First-principles data

| Compound | Symmetry | System | measured | Theory | Remark | Result |
|---|---|---|---|---|---|---|
| Ga3Bi2La3O12 | No. 1 | - | - | r2SCAN meta-GGA | - | modulus of rigidity (G) 43 GPa; E-modulus 109 GPa |
| Sn2HfS6 | No. 162 | substitutional gallium on the tin site (Ga_{Sn}) | - | the study of a defect (r2SCAN+rVV10, along one configuration coordinate) | relaxed again to a c axis 13% shorter than its try's | room-temperature linewidth of the acceptor emission band 0.47 eV; Huang–Rhys parameter S of the defect center 30.7 |
| Ta4Cu2O11 | No. 15 | (10-1) face | - | r2SCAN+U | - | IP 5.7 eV |
| Ba2Hf2Si3O12 | P213 | - | - | r2SCAN meta-GGA | - | ΔHf -3.4 eV/atom |
| CrCoMgO4 | No. 91 | - | - | r2SCAN meta-GGA | - | bulk modulus 200 GPa |
| Sn7Ge3O20 | No. 13 | - | - | r2SCAN meta-GGA | - | net magnetic moment μ 0.0 μ_B/atom |
| Pt3La2CaAs3 | No. 167 | - | - | r2SCAN meta-GGA | - | ΔHf -1.4 eV/atom |
| Ti2HfSr2Cs2O8F2 | No. 42 | - | - | HSE06 hybrid DFT | - | computed VBM–CBM gap 4.3 eV |
| AgPd3 | No. 221 | - | - | r2SCAN meta-GGA | - | ΔHf 0.0 eV/atom |
| FeBiO4 | No. 30 | - | - | r2SCAN+U | - | bulk modulus 164 GPa |
| alpha-Ce | Fm-3m | (110) surface | Ce (fcc, Fm-3m): work function 2.9 eV | r2SCAN meta-GGA | - | work function Φ 3.1 eV |
| Ti9Ba2Sb9 | No. 8 | - | - | r2SCAN+rVV10 | - | volume per atom 23 A^3/atom |